First-principles data

germanium-doped β-Ga2O3 (C2/m) at a doping level of 6.3×10²⁰ cm⁻³ (1.67% of the gallium sites), periodically repeated neutral dopants, site with 4 O neighbors and point symmetry m, r2SCAN lattice constants of the pristine host, no SOC by r2SCAN (remark: not checked against measurements; another form is close in energy, and other methods may prefer it) -> impurity scattering potential for electrons (rms matrix element times cell volume) at q = 0.56 Å⁻¹ and 0.92 eV from the conduction band edge 70 eV Å³
hexagonal SiC (4H, P6₃mc) with 1.3×10²¹ As atoms/cm³ occupying 2.78% of the C positions, periodically repeated neutral dopants, h site coordinated by 4 Si, r2SCAN lattice constants of the pristine host, site symmetry 3m, no SOC by HSE06 on r2SCAN geometries (remark: not checked against measurements; another form is close in energy, and other methods may prefer it) -> impurity scattering potential for electrons (rms matrix element times cell volume) at q = 0.79 Å⁻¹ and 0.40 eV from the conduction band edge 70 eV Å³
bismuth-doped silicon (Fd-3m) with a substitutional dopant concentration of 7.7×10²⁰ cm⁻³ (1.56 at.%), non-SOC calculation, ordered array of neutral impurities, host at its undoped r2SCAN lattice constants by HSE06 on r2SCAN geometries (remark: not checked against measurements) -> impurity scattering potential for electrons (rms matrix element times cell volume) at q = 0.58 Å⁻¹ and 0.04 eV from the conduction band edge 42 eV Å³
GaAs (space group F-43m) doped with 8.1×10²⁰ cm⁻³ Te occupying 3.7% of the As sublattice, non-SOC calculation, ordered array of neutral impurities, host at its undoped r2SCAN lattice constants by LAK on r2SCAN geometries (remark: not checked against measurements) -> impurity scattering potential for electrons (rms matrix element times cell volume) at q = 0.64 Å⁻¹ and 0.49 eV from the conduction band edge 23 eV Å³